When Br on O's site in tetragonal BaTiO3 in P4mm (on the 1b site with 2 Ti neighbours at a mean 2.05 Å) is calculated with DD-RSH-CAM (remark: the perfect host is probably unstable at 0 K; this method missed its lab check on levels), the ZPL for capture of a valence-band hole (initial charge state 0) is 3.50 eV, the relaxation energy for hole capture in charge state 0 is 0.89 eV, the mean phonon energy ħω for hole capture at q = 0 is 83 meV, the lower limit on the Huang–Rhys factor for hole capture by a center of charge 0 is 10.7, the ΔEb (classical, nonradiative hole capture, q = 0) is 1.91 eV and the luminescence band maximum for radiative capture of a hole by the defect with charge 0 is 2.61 eV.
We ran r2SCAN+rVV10 with HSE06 band edges on a Taᵢ center in MgZnSe₂ in P4̄m2 (ordered alloy) (remark: a lower state may be missing) and found that its ZPL for capture of a valence-band hole (initial charge state +1) is 2.03 eV, its relaxation energy for hole capture in charge state +1 is 0.64 eV, its mean phonon energy ħω for hole capture at q = +1 is 18 meV, its lower limit on the Huang–Rhys factor for hole capture by a center of charge +1 is 35.2, its ΔEb (classical, nonradiative hole capture, q = +1) is 0.75 eV and its full width at half maximum of the emission band at 300 K for hole capture at charge +1 is 0.44 eV.
When interstitial K in HfZrO4 in P-1 (an ordered alloy) is calculated with r2SCAN with HSE06 band edges (remark: a lower state may be missing), the ZPL for capture of a valence-band hole (initial charge state 0) is 4.68 eV, the relaxation energy for hole capture in charge state 0 is 0.61 eV and the full width at half maximum of the emission band at 300 K for hole capture at charge 0 is 0.51 eV.
When Sb on In's site in InAlP2 in P-4m2 is calculated with DD-RSH-CAM, the no-phonon line energy for electron trapping by the defect in charge state +2 is 1.28 eV, the Franck–Condon relaxation energy on electron trapping by the +2 charge state is 0.29 eV, the ⟨ħω⟩ (e⁻ capture, initial q = +2) is 37 meV, the lower bound to the Huang-Rhys S factor for electron capture at a centre in charge state +2 is 7.7, the classical barrier height Eb for radiationless electron capture at defect charge +2 is 0.86 eV and the PL peak position for radiative electron capture by the +2 charge state is 0.99 eV.
When Sn on P's site in GaAl3P4 in P-43m (an ordered alloy) is calculated with DD-RSH-CAM (remark: this method missed its lab check on levels), the no-phonon line energy for electron trapping by the defect in charge state 0 is 1.29 eV, the Franck–Condon relaxation energy on electron trapping by the 0 charge state is 0.31 eV, the ⟨ħω⟩ (e⁻ capture, initial q = 0) is 39 meV, the lower bound to the Huang-Rhys S factor for electron capture at a centre in charge state 0 is 8.0, the classical barrier height Eb for radiationless electron capture at defect charge 0 is 0.76 eV and the PL peak position for radiative electron capture by the 0 charge state is 0.97 eV.
When a Hf_Al center in InAl₃As₄ in P4̄3m (ordered alloy) is calculated with r2SCAN with HSE06 band edges + a polaron self-interaction correction (remark: this method missed its lab check on levels), the ZPL for capture of a valence-band hole (initial charge state 0) is 1.61 eV, the relaxation energy for hole capture in charge state 0 is 0.11 eV and the full width at half maximum of the emission band at 300 K for hole capture at charge 0 is 0.18 eV.
When a Mn_Al center in Ga₃AlP₄ in P4̄3m (ordered alloy) is calculated with DFT-HSE06 (remark: this method missed its lab check on levels), the no-phonon line energy for electron trapping by the defect in charge state 0 is 1.86 eV, the Franck–Condon relaxation energy on electron trapping by the 0 charge state is 0.21 eV, the ⟨ħω⟩ (e⁻ capture, initial q = 0) is 32 meV, the lower bound to the Huang-Rhys S factor for electron capture at a centre in charge state 0 is 6.7, the classical barrier height Eb for radiationless electron capture at defect charge 0 is 3.19 eV and the PL peak position for radiative electron capture by the 0 charge state is 1.65 eV.
We ran DFT-HSE06 on a Hf_Zn center in zinc-blende ZnS and found that its ZPL for capture of a valence-band hole (initial charge state +1) is 2.14 eV, its relaxation energy for hole capture in charge state +1 is 0.36 eV, its mean phonon energy ħω for hole capture at q = +1 is 35 meV, its lower limit on the Huang–Rhys factor for hole capture by a center of charge +1 is 10.2, its ΔEb (classical, nonradiative hole capture, q = +1) is 2.20 eV and its luminescence band maximum for radiative capture of a hole by the defect with charge +1 is 1.78 eV.